RPBE on r2SCAN geometries predicts that Au on Zr's site in amorphous Zr41Si11N48 (mean over sites) (remark: not checked against measurements; a learned potential made the glass; some hops don't start from their lowest state; sites were chosen for an easy hop of the host's atom) has an Em into a neighbouring V_Zr of 0.31 eV.
RPBE on r2SCAN geometries predicts that substitutional beryllium on an zirconium site in a-Zr41Si11N48 (mean across local environments, one per site) (remark: not checked against measurements; a learned potential made the glass; other atoms move most in some hops; some hops don't start from their lowest state; sites were chosen for an easy hop of the host's atom) has an Em into a neighbouring V_Zr of 0.77 eV.
DFT (r2SCAN) gives substitutional phosphorus on an zirconium site in a-Zr41Si11N48 (mean across local environments, one per site) (remark: not checked against measurements; a learned potential made the glass; some hops don't start from their lowest state; sites were chosen for an easy hop of the host's atom) an Em into a neighbouring V_Zr of 1.06 eV.